rVV10 gives In₂GaF₅ (#107) (ε_[110] = -1%, uniaxial) (remark: without LO-TO splitting) a highest zone-center phonon of 555 cm-1.
r²SCAN predicts that Cu₂Te₂S (#12) (with the lattice vectors of Ag₂Te₂S) (remark: doubtful: a control may not isolate what it is meant to, or may not be quite as described; without LO-TO splitting) has a highest zone-center phonon of 234 cm-1.
MACE-MPA-0 (machine-learned potential) predicts that C15 LaIr₂ (with the lattice vectors of NdIr₂) (remark: without LO-TO splitting) has a highest zone-center phonon of 199 cm-1.
MACE-MPA-0 (machine-learned potential) predicts that SrNb2O6 (C2/m) (remark: without LO-TO splitting) has a highest zone-center phonon of 794 cm-1.
GGA-PBEsol gives WAs₂ (tungsten diarsenide) (#12) (ε_biax = -0.5% in the (001) plane) (remark: without LO-TO splitting) a highest zone-center phonon of 302 cm-1.
HSE predicts that ZrCoGe₂ (#129) (remark: without LO-TO splitting) has a highest zone-center phonon of 325 cm-1.
GGA-PBEsol gives MoNi4 (I4/m) (+3% biaxial strain in the (001) plane, other dimensions held) (remark: without LO-TO splitting) a highest zone-center phonon of 232 cm-1.
GGA-PBEsol gives ZrSnO₄ (#65) (at a pressure of 8 GPa) (remark: without LO-TO splitting) a highest zone-center phonon of 790 cm-1.